First-principles data

Within HSE06-D3(BJ)//r²SCAN+rVV10, tricarbonyl(trimethylenemethane)ruthenium adsorbed on a full inhibitor layer of acetic acid (bound by AcOH + OH* → C2H3O2* + H2O; 0.7 per nm²) on methylated amorphous SiO2 (a model of SiOCH), with 2.8 Si-CH3 and 1.4 OH per nm² (1.45 nm² cell) (remark: not checked against measurements; one patch of a glass that a learned potential made; the slab may have a lower form) is found to have a molecular adsorption energy (negative if bound) of -0.59 eV.
Benzenethiol adsorbed on bare W(110) (1.13 nm² cell) was studied in rev-vdW-DF2//r²SCAN+rVV10 (remark: this method missed its lab check on desorption), where its molecular adsorption energy (negative if bound) equals -3.34 eV.
Within r²SCAN+rVV10, tetrakis(dimethylamido)hafnium adsorbed on a full inhibitor layer of butanoic acid (bound by nPrCOOH → C4H7O2* + ½ H2; 6.3 per nm²) on pristine Ru(0001) (1.57 nm² supercell) (remark: not checked against measurements) is found to have a molecular adsorption energy (negative if bound) of -0.57 eV.